First-principles data

We ran rev-vdW-DF2 on Ni-for-Hf substitution in a freestanding 1T-phase HfS2 monolayer (remark: not checked against measurements) and found that its formation energy when neutral (from fcc Ni and hcp Hf) is 5.20 eV.
When in-plane Cl_Se + V_Se pair in a suspended 2H-WSe2 monolayer is calculated with rev-vdW-DF2 (remark: not checked against measurements), the formation energy when neutral (from Cl2 gas and solid Se) is 3.27 eV.
We ran r2SCAN+rVV10 on substitutional Al on the Mo site in freestanding 2H-MoSe2 monolayer (remark: not checked against measurements) and found that its formation energy when neutral (from fcc Al and bcc Mo) is 2.69 eV.
We ran r2SCAN+rVV10 on W on Zr's site in free-standing monolayer 1T-ZrSe2 (remark: a lower bound, as the guest's own compounds aren't counted; not checked against measurements) and found that its formation energy when neutral (Zr-rich, with W from bcc W) is 4.51 eV and its formation energy when neutral (Se-rich, with W from bcc W) is 0.02 eV.
When Cl-for-Se substitution in a freestanding 1T-phase SnSe2 monolayer is calculated with r2SCAN+rVV10 (remark: depends on the cell's size; not checked against measurements), the formation energy when neutral (from Cl2 gas and solid Se) is -0.88 eV.
We ran r2SCAN+rVV10 on substitutional Sn on the S site in freestanding 2H-MoS2 monolayer (remark: not checked against measurements) and found that its formation energy when neutral (from α-Sn and α-S) is 2.99 eV.
When substitutional Rh on the Mo site in freestanding 2H-MoTe2 monolayer is calculated with r2SCAN+rVV10 (remark: not checked against measurements), the formation energy when neutral (from fcc Rh and bcc Mo) is 1.23 eV.
When W on Mo's site in free-standing monolayer MoSSe (Janus 2H) is calculated with r2SCAN+rVV10 (remark: not checked against measurements), the formation energy when neutral (from bcc W and bcc Mo) is 0.31 eV.
When Ga_Sn point defect in unsupported puckered 2D SnS is calculated with HSE06 (remark: not checked against measurements), the formation energy when neutral (from solid Ga and α-Sn) is 0.47 eV.
We ran HSE06 on the vanadium substitutional V_Hf in free-standing ML 1T-HfSe2 (remark: depends on the cell's size; a hybrid suits the metal reservoir poorly; not checked against measurements) and found that its formation energy when neutral (from bcc V and hcp Hf) is 2.18 eV.
We ran HSE06 on an interstitial of Se within the atomic layer of unsupported monolayer 2H-WSSe (Janus) (remark: the same atoms are lower as another defect; not checked against measurements) and found that its formation energy when neutral (from solid Se) is 7.06 eV.
When In on B's site in free-standing monolayer h-BN is calculated with r2SCAN+rVV10 (remark: depends on the cell's size; not checked against measurements), the formation energy when neutral (from solid In and α-B) is 6.74 eV.